DFT results

Formula, Symmetry, System, Method, Remark, Result, experiment
ordered Al0.2Sc0.8N, "R-3m, rhombohedral", -, PET-OMAD-S (machine-learned potential), -, elastic constant C44 144.8 GPa; Poisson's ratio (Hill average) 0.203; longitudinal speed of sound in a polycrystal 9.757 km/s; transverse speed of sound in a polycrystal 5.957 km/s; elastic Debye temperature 892.7 K, -
ordered W0.5Mo0.5O3, "Amm2, orthorhombic", at 6 GPa, vdW-DF2, -, mean electron mass 0.42 m_e, -
PbZrO2Se, P4/mmm, at 7.5 GPa, PBEsol, -, lowest optical phonon at the zone centre (negative if imaginary) -220.7 cm⁻¹, -
TiTaNbC3, "I4mm, tetragonal", +0.5% uniaxial strain along [110], r2SCAN, -, volume 10.9 Å³/atom, -
LaScB2Te6, "R-3, rhombohedral", -, SCAN, -, theoretical smallest direct gap 1.393 eV, -
Mg2Zn3S4Se, "R3m, rhombohedral", -, PET-OMAD-S (machine-learned potential), without LO-TO splitting, top optical phonon 384 cm-1, -
ordered SnS1.25Se0.75, "Pm, monoclinic", Pm order with 50% unlike pairs, MACE-MPA-0+D3(BJ) (machine-learned potential), -, energy of formation -0.50 eV/atom, -
ordered Ge0.1Si0.9, "R3m, rhombohedral", -3% biaxial strain in the (0001) plane, LDA, -, volume 19.1 Å³/atom, -
ZrGe3O8, C222, -, HSE06@PBE, -, theoretical band gap 4.26 eV, -
Na5CoF8, "R-3m, rhombohedral", -, PBE+U, -, lattice constant a 6.571 Å; lattice constant c 16.57 Å, -
Mg3Pb5S7Se, "R3m, rhombohedral", +0.8% biaxial strain in the (0001) plane, r2SCAN, -, strain normal to the (0001) plane -0.655 %, -
MgCdZn2S4, Amm2, -, r2SCAN, -, lattice constant a 3.925 Å; lattice constant b 7.848 Å; lattice constant c 11.26 Å; density 3.788 g/cm³; mean distance to the nearest neighbour 2.382 Å; shortest distance from Cd to its first shell of neighbours 2.515 Å, -
O3-NaTiO2, -, -, PBEsol, -, energy of formation -2.56 eV/atom, -
potassium fluoride, "Fm-3m, cubic", +1% uniaxial strain along [001], r²SCAN+D3(BJ)-ATM, -, lowest optical phonon at the zone centre (negative if imaginary) 184.2 cm⁻¹; mean electronic relative permittivity 1.940; long-wavelength refractive index (mean over directions) 1.393; birefringence (extraordinary less ordinary index) 0.000, "unstrained KF (Fm-3m): electronic permittivity = 1.83 (squared refractive index extrapolated from visible to infinite wavelength); unstrained KF (cubic, Fm-3m): refractive index = 1.344 (at 5000 nm)"
ZrSnS4, "P-3m1, trigonal", -, HSE06, -, theoretical band gap 1.55 eV, -
MoTiS4, "P-3m1, trigonal", -1.5% biaxial strain in the (0001) plane, PBE+D3(BJ), -, lattice constant a 3.170 Å; lattice constant c 23.85 Å; density 4.353 g/cm³; mean distance to the nearest neighbour 2.397 Å; shortest distance from S to its first shell of neighbours 2.389 Å; longest distance from S to its first shell of neighbours 2.403 Å, -
Sn5S2SeTe2, "I4mm, tetragonal", -, MS2, -, theoretical smallest direct gap 0.285 eV, -
NiAs-type chromium monoarsenide, -, -, LDA, -, density of states within about 0.2 eV of the Fermi level 0.618 states/eV per atom; spin polarisation near the Fermi level 21.55 %; largest spin moment on one atom 2.450 μB, "CrAs (MnP type): ordered moment = 1.7 μB (for Cr, double-helix order)"
Li2GeMoO6, R-3, at 2 GPa, r2SCAN, -, change in volume -1.105 %, -
bismuth monotelluride, "Fm-3m, cubic", "+1.5% biaxial strain in the (110) plane, other dimensions held", PET-OMAD-S (machine-learned potential), -, lowest optical phonon at the zone centre (negative if imaginary) 95.09 cm⁻¹, -
CdInGaO4, "Imma, orthorhombic", -1.5% biaxial strain in the (100) plane, LDA, -, hole mass (harmonic mean over directions) 1.276 m_e, -
In3AlP2As2, "Pmm2, orthorhombic", -, GW (G0W0@PBE), -, theoretical band gap 0.85 eV, -
ordered PtSe0.5Te0.5, -, 2D sheet, PBE, doubtful, work function 4.54 eV, -
Ti3Se2O4, C2, "+3% biaxial strain in the (001) plane, other dimensions held", PBE0, -, theoretical band gap 3.00 eV, -
Cd4SSe2Te, "Pm, monoclinic", -, LDA, -, volume 28.1 Å³/atom, -
Fe2Co3Ni2, I4mm, +3.6% uniaxial strain along [110], PET-OMat-S (machine-learned potential), -, "energy relative to the unstrained cell 3.390 meV/atom; uniaxial stress, positive in tension 2.946 GPa", -
SnPtS4, P-3m1, -, r²SCAN+rVV10, -, energy of formation -0.55 eV/atom, -
ZrTi2PdSi4, "Pm, monoclinic", -, PBEsol, -, energy of formation -0.68 eV/atom, -
B2NP, "C2/m, monoclinic", -, rev-vdW-DF2, -, volume 12.2 Å³/atom, -
nickel monosilicide, "Pnma, orthorhombic", on the lattice of PtSi, LDA, -, density of states within about 0.4 eV of the Fermi level 0.384 states/eV per atom, -
ordered Hf0.5Zr0.5O2, "I41/a, tetragonal", "+3% biaxial strain in the (001) plane, other dimensions held", r2SCAN, -, mean electron mass 0.89 m_e, -
Co2Pd2SiGe, "P3m1, trigonal", -0.75% uniaxial strain along [0001], PBEsol, -, "density of states within about 0.2 eV of the Fermi level 0.664 states/eV per atom; energy relative to the unstrained cell 0.253 meV/atom; uniaxial stress, positive in tension -0.665 GPa", -